r2SCAN meta-GGA predicts that an O atom (neighbours Zn at 1.90 Å (which has 4 O), Zn at 1.95 Å (4 O), Zn at 1.97 Å (4 O), Zn at 2.05 Å (4 O)) in indium zinc oxide (amorphous, 1 In per 3 Zn) (undefected host, quenched structure no. 7) (remark: not checked against measurements; a learned potential made the glass) has an O 1s BE shift (initial state only) vs. mean O BE of the defect-free film of -0.04 eV.

r2SCAN meta-GGA gives an O atom (bonded to 3 In and 1 Zn; 2.94 Å from the defect) at interstitial H (charge -1; as H on metal; nearest metals Zn at 1.7 Å, In at 1.9 Å, Zn at 2.2 Å, Zn at 3.3 Å and Zn at 3.3 Å) in a-In–Ga–Zn–O with cation ratio In:Ga:Zn = 5:1:6 (remark: not checked against measurements; a learned potential made the glass; usually not the lowest form at this charge; without the cell's charged background, about 0.2 eV higher per unit of positive charge; with the core hole its sign may differ) an O 1s BE shift (initial state only) vs. mean O BE of the defect-free film of -0.08 eV and an initial-state O 1s core-level binding energy shift relative to the same atom in the defect-free structure of -0.27 eV.

r2SCAN meta-GGA predicts that an O atom (bonded to 1 Ga and 4 Zn; 2.72 Å from the defect) at an O vacancy holding one H (charge +1; as H on metal; the missing O was bonded to 1 In, 1 Ga and 2 Zn; nearest metals Zn at 1.8 Å, Zn at 1.9 Å, In at 2.2 Å, Ga at 2.3 Å and Zn at 3.4 Å) in a-In–Ga–Zn–O with cation ratio In:Ga:Zn = 2:1:3 (remark: not checked against measurements; a learned potential made the glass; without the cell's charged background, about 0.2 eV higher per unit of positive charge; with the core hole its sign may differ) has an O 1s BE shift (initial state only) vs. mean O BE of the defect-free film of -0.01 eV and an initial-state O 1s core-level binding energy shift relative to the same atom in the defect-free structure of 0.13 eV.

r2SCAN meta-GGA predicts that an O atom (bonded to 3 Ga; 3.89 Å from the defect) at an O vacancy holding one H (charge +1; as H on metal; the missing O was bonded to 2 Ga and 1 Zn; nearest metals Ga at 1.7 Å, Zn at 1.8 Å, Ga at 3.0 Å, Zn at 3.3 Å and Ga at 3.5 Å) in amorphous Ga-Zn oxide (Ga:Zn = 2:1) (remark: not checked against measurements; a learned potential made the glass; without the cell's charged background, about 0.2 eV higher per unit of positive charge; with the core hole its sign may differ) has an O 1s BE shift (initial state only) vs. mean O BE of the defect-free film of -0.09 eV and an initial-state O 1s core-level binding energy shift relative to the same atom in the defect-free structure of -0.17 eV.

r2SCAN meta-GGA predicts that an O atom (bonded to 1 In and 2 Ga; 3.40 Å from the defect) at an O vacancy (charge 0; the missing O was bonded to 1 In and 2 Ga; nearest metals In at 1.2 Å, Ga at 1.6 Å, Ga at 3.2 Å, Ga at 3.3 Å and Ga at 3.4 Å) in a-In–Ga–Zn–O with cation ratio In:Ga:Zn = 1:4:1 (remark: not checked against measurements; a learned potential made the glass; includes a lasting rearrangement of the glass; with the core hole its sign may differ) has an O 1s BE shift (initial state only) vs. mean O BE of the defect-free film of 0.05 eV and an initial-state O 1s core-level binding energy shift relative to the same atom in the defect-free structure of -0.33 eV.

r2SCAN meta-GGA predicts that an O atom (bonded to 2 Ga and 1 Zn; 3.29 Å from the defect) at an O vacancy with one H 2.2 Å away (charge -1; as H on metal; the missing O was bonded to 1 Ga and 3 Zn; the metals nearest to the vacant site are Ga at 1.5 Å, Zn at 1.7 Å, Zn at 1.8 Å, Zn at 2.0 Å and Ga at 3.3 Å) in amorphous Ga-Zn oxide (Ga:Zn = 1:1) (remark: not checked against measurements; a learned potential made the glass; metals trap two of the electrons; without the cell's charged background, about 0.2 eV higher per unit of positive charge; with the core hole its sign may differ) has an O 1s BE shift (initial state only) vs. mean O BE of the defect-free film of 0.10 eV and an initial-state O 1s core-level binding energy shift relative to the same atom in the defect-free structure of -0.20 eV.

r2SCAN meta-GGA predicts that an O atom (bonded to 3 Ga; 3.09 Å from the defect) at an O vacancy with one H 2.2 Å away (charge -1; as H on metal; the missing O was bonded to 2 Ga and 1 Zn; the metals nearest to the vacant site are Ga at 1.6 Å, Ga at 1.7 Å, Zn at 2.4 Å, Ga at 3.0 Å and Ga at 3.1 Å) in gallium zinc oxide (amorphous, 5 Ga per 1 Zn) (remark: not checked against measurements; a learned potential made the glass; metals trap two of the electrons; without the cell's charged background, about 0.2 eV higher per unit of positive charge; with the core hole its sign may differ) has an O 1s BE shift (initial state only) vs. mean O BE of the defect-free film of 0.24 eV and an initial-state O 1s core-level binding energy shift relative to the same atom in the defect-free structure of 0.03 eV.

r2SCAN meta-GGA gives an O atom (bonded to 1 Ga and 2 Zn; 3.60 Å from the defect) at an O vacancy holding two H (charge +2; as one H on metal and a hydroxyl; the missing O was bonded to 2 Ga and 1 Zn; nearest metals Ga at 1.9 Å, Ga at 1.9 Å, Ga at 2.9 Å, Zn at 3.0 Å and Zn at 3.3 Å) in gallium zinc oxide (amorphous, 1 Ga per 2 Zn) (remark: not checked against measurements; a learned potential made the glass; without the cell's charged background, about 0.2 eV higher per unit of positive charge; with the core hole its sign may differ) an O 1s BE shift (initial state only) vs. mean O BE of the defect-free film of 0.12 eV and an initial-state O 1s core-level binding energy shift relative to the same atom in the defect-free structure of 0.16 eV.